DFT results

PET-OMat-S (machine-learned potential) gives RhCu₂ [Fd-3m] a formation energy of 0.1 eV/atom.

GGA-PBEsol predicts that BaCaV₂Ni₂Sb₄ [C222] has a density of states within about 0.4 eV of the Fermi level of 0.678 states/eV per atom, a spin polarisation near the Fermi level of 32.50 %, a shear modulus (Hill average) of 19.86 GPa, a Young's modulus (Hill average) of 53.47 GPa, a highest zone-centre vibration of the computed cell of 280.8 cm⁻¹ and a largest spin moment on one atom of 1.353 μB.